First-principles data

SrGd₂Co₂O₇ (space group P2₁) by r2SCAN+U → dE_g/dP 2.4 meV/GPa, computed V(dE_g/dV) -0.37 eV, computed slope of the minimum direct gap vs. ln(V/V0) -0.33 eV, logarithmic derivative of the magnetic moment with respect to volume 0.13, bulk modulus (K) 155 GPa